Simulation summary

1. tetragonal Zr<sub>4</sub>NbZn<sub>5</sub> (P4/mmm, No. 123), neutral V<sub>Zn</sub> (site 3 of 3), simulation box of 40 atoms: PBEsol near-Fermi-level density of states (DOS, window half-width ≈ 0.4 eV) 0.709 states/eV per atom
2. WCoPt2 (I4/mmm): HSE03 near-Fermi-level density of states (DOS, window half-width ≈ 0.2 eV) 0.542 states/eV per atom, DOS spin polarization near E<sub>F</sub> -24.04 %, max. atomic spin moment m<sub>s</sub> 2.281 μ_B
3. (110) monoclinic SrAu<sub>3</sub>Sn<sub>2</sub> surface (C2/m, No. 12), t<sub>film</sub> = 9.2 Å: HISS calculated bandgap 0.00 eV
4. rhombohedral Mg<sub>5</sub>ZnO<sub>6</sub> (R32, No. 155), Cd<sub>Zn</sub>, 1 out of 4: r2SCAN substitutional energy 1.29 eV
5. (100) orthorhombic Mg<sub>2</sub>Y<sub>2</sub>Cu surface (Ibam, No. 72), t<sub>film</sub> = 12.7 Å: HSE06 near-Fermi-level density of states (DOS, window half-width ≈ 0.2 eV) 0.721 states/eV per atom
6. triclinic ZnFePO<sub>5</sub> (P-1, No. 2), neutral Fe<sub>i</sub>, simulation box of 32 atoms: r2SCAN maximum host-atom displacement Δr<sub>max</sub> 1.494 Å
7. tetragonal Mg<sub>2</sub>Rh<sub>2</sub>Al (P4/mbm, No. 127): r²SCAN+rVV10 near-Fermi-level density of states (DOS, window half-width ≈ 0.4 eV) 0.247 states/eV per atom
8. HfZr5S2Se10 (P1): rev-vdW-DF2 (remark: doubtful: the gap is so narrow that the bands may be inverted) m<sub>h</sub>* (harmonic average over directions) 0.465 m_0
9. (11-20) hexagonal ZrAuGa surface (P-6m2, No. 187), t<sub>film</sub> = 8.7 Å: LDA (remark: doubtful: it includes the strain energy of another functional's geometry) surface formation energy 2.04 J m-2
10. orthorhombic ScZr<sub>2</sub>Bi (Cmcm, No. 63): r²SCAN+SOC calculated bandgap 0.00 eV
11. trigonal Sc<sub>3</sub>In<sub>2</sub>AlN<sub>6</sub> (P-3m1, No. 164), neutral V<sub>In</sub>, pure-element reservoirs, 36-atom supercell: r2SCAN ΔE<sub>f</sub> 5.37 eV
12. tetragonal BaCaSb (P4/nmm, No. 129): r2SCAN enthalpy of formation -1.01 eV per atom
13. Ti7CuAl6 (P2/m): r2SCAN length of lattice vector a 6.870 Å, b 2.817 Å, unit-cell parameter c 11.58 Å
14. Sr2IrAuC (P4/mmm), Ba substituting for Sr, 1 in 12: r²SCAN+SOC near-Fermi-level density of states (DOS, window half-width ≈ 0.4 eV) 0.341 states/eV per atom
15. monoclinic Pd<sub>4</sub>Ag<sub>3</sub>Cu (C2/m, No. 12), Au<sub>Ag</sub> (next to 4 Ag and 8 Pd), 1 out of 12: PBEsol substitutional energy -0.16 eV
16. Mg3MnO4 (Pmmm), N substituting for O (site 1 of 3), 1 in 16: HSE06 calculated widest DOS gap near the Fermi level E<sub>F</sub> 3.294 eV, calculated energy gap between occupied and unoccupied states 0.000 eV
17. (100) orthorhombic Rh<sub>3</sub>GeBi<sub>2</sub> surface (Cmc2<sub>1</sub>, No. 36), t<sub>film</sub> = 5.8 Å: HISS E<sub>vac</sub> − E<sub>F</sub> 4.42 eV
18. Hf3PTe3 (P21/m), (010) surface, 9.6 Å film: vdW-DF-cx (remark: doubtful: it includes the strain energy of another functional's geometry) surface formation energy 1.23 J m-2
19. ScVO3 (Pnma), neutral V vacancy, 40-atom cell: LC-ωPBE calculated widest DOS gap near the Fermi level E<sub>F</sub> 7.312 eV, calculated energy gap between occupied and unoccupied states 7.312 eV, net magnetic moment of the simulation cell (spin only) 11 μ_B, max. atomic spin moment m<sub>s</sub> 1.647 μ_B
20. (100) monoclinic InTaO<sub>3</sub> surface (C2/m, No. 12), t<sub>film</sub> = 9.5 Å: HISS (remark: doubtful: it includes the strain energy of another functional's geometry) surface formation energy 0.91 J m-2
21. rhombohedral HfZrCS (R3m, No. 160), neutral S<sub>i</sub>, pure-element reservoirs, 28-atom supercell: MS1 (remark: doubtful: it includes the strain energy of another functional's geometry) ΔE<sub>f</sub> 5.75 eV
22. V (Im-3m), (0001) surface, 10.6 Å film: TM (remark: doubtful: it includes the strain energy of another functional's geometry) surface formation energy 3.30 J m-2; vs observed: V (bcc, Im-3m): mean surface energy 2.5 J/m²
23. (110) tetragonal Fe<sub>5</sub>Al<sub>4</sub>Si surface (P4/mmm, No. 123), t<sub>film</sub> = 6.0 Å: r2SCAN near-Fermi-level density of states (DOS, window half-width ≈ 0.2 eV) 0.512 states/eV per atom, DOS spin polarization near E<sub>F</sub> -38.15 %, max. atomic spin moment m<sub>s</sub> 2.623 μ_B
24. Ga5N2As3 (C2), neutral Ga vacancy (site 3 of 3), 30-atom cell, from the pure elements: PBEsol ΔE<sub>f</sub> 3.27 eV
25. tetragonal LaSc<sub>2</sub>In<sub>3</sub> (P4/mmm, No. 123), Mn<sub>Sc</sub>, 1 out of 8: HSE06 near-Fermi-level density of states (DOS, window half-width ≈ 0.4 eV) 0.487 states/eV per atom, DOS spin polarization near E<sub>F</sub> 7.14 %, net magnetic moment of the simulation cell (spin only) 5.447 μ_B, max. atomic spin moment m<sub>s</sub> 4.524 μ_B
26. (110) tetragonal NiAu<sub>3</sub> surface (P4/mmm, No. 123), t<sub>film</sub> = 4.1 Å: HSE06 net spin moment 0.20 μB per atom
27. hexagonal ScAuIn (P-62m, No. 189): r2SCAN near-Fermi-level density of states (DOS, window half-width ≈ 0.4 eV) 0.355 states/eV per atom
28. tetragonal NiIn<sub>4</sub>Ag (P4/mmm, No. 123): optPBE-vdW near-Fermi-level density of states (DOS, window half-width ≈ 0.4 eV) 0.466 states/eV per atom
29. monoclinic Cu<sub>2</sub>GaBSeS<sub>3</sub> (Cc, No. 9): PBEsol enthalpy of formation -0.41 eV per atom
30. (101) tetragonal WPd<sub>5</sub>Cu<sub>4</sub> surface (P4/mmm, No. 123), t<sub>film</sub> = 11.0 Å: r2SCAN mean nearest-neighbour distance 2.555 Å, z<sub>max</sub> − z<sub>min</sub> of the slab's atomic positions 10.42 Å, smallest interatomic separation 2.454 Å
31. trigonal Ba<sub>3</sub>AlSb<sub>2</sub>O<sub>9</sub> (P-3m1, No. 164), N<sub>O</sub> (next to 2 Sb), 1 out of 18: HSE06 near-Fermi-level density of states (DOS, window half-width ≈ 0.4 eV) 0.035 states/eV per atom
32. (10-10) hcp Er surface, t<sub>film</sub> = 6.1 Å: PBEsol surface formation energy 0.77 J m-2